Simulation summary

GGA-PBEsol gives Sn2Si3Ge5 [R3m] (+0.75% shear strain between [0001] and [1-100]) an elastic strain energy of 0.160 meV atom⁻¹ and a shear stress of 0.284 GPa.

LDA predicts that HP-bismuth(III) oxide [P31c] ((10-10) biaxial strain, ε = +1.6%) has an elastic strain energy of 2.827 meV atom⁻¹ and a direction-averaged in-plane stress σ_ip (positive for tension) of 1.768 GPa.

SevenNet-0 (machine-learned potential) predicts that NaInSnF6 [P312] (+1% (0001) biaxial strain, out-of-plane dimension fixed) has an elastic strain energy of 0.710 meV atom⁻¹ and a direction-averaged in-plane stress σ_ip (positive for tension) of 0.594 GPa.

GGA-PBEsol gives Li2H4O2BrI [Pmm2] (+1% [001] uniaxial strain, lateral dimensions fixed) an elastic strain energy of 0.068 meV atom⁻¹ and a σ (uniaxial, tension positive) of 0.482 GPa.